| crystal | symmetry | system | method | remark | result |
|---|---|---|---|---|---|
| trigonal C2GeSi2Sn | P3m1 | - | rVV10 | - | density of states N(E) averaged over approximately E_F ± 0.2 eV 0.316 states/eV per atom |
| S5TeTi3 | - | 2D form | GGA-PBE | doubtful | density of states N(E) averaged over approximately E_F ± 0.2 eV 0.206 states/eV per atom |
| Ge3C | P63mc | +2.25% biaxial strain in the (0001) plane, other dimensions held | GFN1-xTB (tight binding) | - | density of states N(E) averaged over approximately E_F ± 0.2 eV 0.127 states/eV per atom; E(ε) − E(0) 11.07 meV atom⁻¹; mean in-plane normal stress in the tension-positive convention 3.846 GPa |
| monoclinic C2I2SrZr | Cm | +0.8% biaxial strain in the (001) plane | LDA | - | density of states N(E) averaged over approximately E_F ± 0.2 eV 0.349 states/eV per atom; E(ε) − E(0) 0.753 meV atom⁻¹; mean in-plane normal stress in the tension-positive convention 0.718 GPa |
| rhombohedral HIn2N | R3m | on the lattice of Li2HN | r2SCAN+rVV10 | - | density of states N(E) averaged over approximately E_F ± 0.2 eV 0.146 states/eV per atom |
| 1T-NbTe2 | P-3m1 | -1.5% biaxial strain in the (0001) plane | vdW-DF-C09 | - | density of states N(E) averaged over approximately E_F ± 0.2 eV 0.675 states/eV per atom; ⟨v_F⟩ 4.505 10⁵ m/s; E(ε) − E(0) 4.812 meV atom⁻¹; mean in-plane normal stress in the tension-positive convention -1.816 GPa |
| IrSn2 | Fm-3m | - | GGA-PBE | - | density of states N(E) averaged over approximately E_F ± 0.2 eV 0.427 states/eV per atom; ⟨v_F⟩ 7.691 10⁵ m/s |
| monoclinic Br2CuFV | P2/m | at 2.5 GPa | GGA-PBEsol | - | density of states N(E) averaged over approximately E_F ± 0.2 eV 0.474 states/eV per atom; spin polarization P close to the Fermi level 99.47 %; highest spin magnetic moment among all atomic sites 2.439 μB |
| monoclinic Mo2NbTi | C2/m | +3% shear strain between [001] and [010] | r²SCAN | - | density of states N(E) averaged over approximately E_F ± 0.2 eV 1.046 states/eV per atom; ⟨v_F⟩ 4.711 10⁵ m/s; E(ε) − E(0) 3.129 meV atom⁻¹; shear component of the stress tensor 2.061 GPa |
| trigonal MoSSe3Sn | P3m1 | - | LDA | - | density of states N(E) averaged over approximately E_F ± 0.2 eV 0.363 states/eV per atom |
| GeSiCSn | Pmm2 | at 4 GPa | LDA | - | density of states N(E) averaged over approximately E_F ± 0.2 eV 0.271 states/eV per atom; ⟨v_F⟩ 8.331 10⁵ m/s |
| cubic Fe2Th | Fd-3m | - | GGA-PBEsol | - | density of states N(E) averaged over approximately E_F ± 0.2 eV 1.334 states/eV per atom; spin polarization P close to the Fermi level -53.44 %; highest spin magnetic moment among all atomic sites 1.673 μB |